DFT results

We ran rev-vdW-DF2 on GaHgBr [P3m1, trigonal] and found that its lowest zone-center optical phonon frequency (negative if imaginary) is 61.80 cm-1.

When KNa2P [Fm-3m] is calculated with PET-OMat-S+D3(BJ) (machine-learned potential), the lowest zone-center optical phonon frequency (negative if imaginary) is 138.2 cm-1.

When W2BiCuO8 [P1, triclinic] is calculated with hybrid DFT (HSE06), the lowest zone-center optical phonon frequency (negative if imaginary) is 44.40 cm-1.

We ran PET-MAD-S 1.6 (machine-learned potential) on Nb6TiZr2 [Fmmm, orthorhombic] (at 9 GPa) and found that its lowest zone-center optical phonon frequency (negative if imaginary) is 77.92 cm-1.

We ran DFT (PBEsol) on NaKSe6At2 [R3, rhombohedral] and found that its lowest zone-center optical phonon frequency (negative if imaginary) is 11.74 cm-1.

We ran LDA+SOC on KIF2 [P63/mmc, hexagonal] and found that its lowest zone-center optical phonon frequency (negative if imaginary) is -39.63 cm-1.

We ran SevenNet-l3i5 (machine-learned potential) on Fe2Co3Sn [P-3m1] and found that its lowest zone-center optical phonon frequency (negative if imaginary) is 95.99 cm-1.

We ran DFT (PBEsol) on Ta2Li2SeS3 [P3m1, trigonal] (+0.75% uniaxial strain along [1-100]) and found that its lowest zone-center optical phonon frequency (negative if imaginary) is 44.88 cm-1, its average ε∞ is 11.86 and its long-wavelength refractive index n∞ averaged over polarisation directions is 3.443.

We ran GFN1-xTB (tight binding) on Ga2Al2As3Sb [Cmm2] and found that its lowest zone-center optical phonon frequency (negative if imaginary) is 36.31 cm-1.

When NiFeSi2 [P4/mmm, tetragonal] is calculated with MACE-MPA-0 (machine-learned potential), the lowest zone-center optical phonon frequency (negative if imaginary) is 147.1 cm-1.

We ran DFT (PBEsol) on ZnNiCu [Imma] and found that its lowest zone-center optical phonon frequency (negative if imaginary) is -66.15 cm-1.

We ran DFT (PBEsol) on CdZnHg2STe3 [Amm2] (-2.4% biaxial strain in the (001) plane) and found that its lowest zone-center optical phonon frequency (negative if imaginary) is 18.31 cm-1.